ordered Mg0.75Cd0.25, slab model of the (111) surface, about 8 Å thick, with Hg for the outermost Cd by PBE+D3 (remark: doubtful) => N(E) within ~0.2 eV of E_F 0.565 states/eV per atom
Au2Ti(001) slab (I4/mmm), 4.2 Å film by DFT (PBEsol) => N(E) within ~0.2 eV of E_F 1.313 states/eV per atom, degree of spin polarisation around E_F 7.30 %, largest local magnetic moment (spin contribution) 0.299 μ_B
Au2AgSn (P-6m2), (11-20) surface, 6.2 Å film by PBEsol+D3(BJ) => N(E) within ~0.2 eV of E_F 0.349 states/eV per atom
Ag, slab model of the (111) surface, about 10 Å thick by DFT (PBEsol) => N(E) within ~0.2 eV of E_F 0.295 states/eV per atom
CuPtSn2, slab model of the (10-10) surface, about 11 Å thick, with Pb for the outermost Sn by DFT (PBEsol) => N(E) within ~0.2 eV of E_F 0.464 states/eV per atom
CoFe, slab model of the (010) surface, about 8 Å thick ({110} on the underlying cubic axes), with Mn for the outermost Fe by DFT (PBEsol) => N(E) within ~0.2 eV of E_F 0.955 states/eV per atom, degree of spin polarisation around E_F -33.13 %, largest local magnetic moment (spin contribution) 3.095 μ_B
Al4CuPt(100) slab (I422), 12.2 Å film by DFT (PBE) => N(E) within ~0.2 eV of E_F 0.412 states/eV per atom
CHf3NZr (Amm2) by DFT (PBEsol) => N(E) within ~0.2 eV of E_F 0.514 states/eV per atom, Hill shear modulus 106.4 GPa, Young's modulus (Voigt–Reuss–Hill average) 269.8 GPa, Hill-averaged Poisson ratio 0.268, longitudinal sound speed in the polycrystalline material 5.393 km/s, transverse acoustic velocity v_T in polycrystalline form 3.036 km/s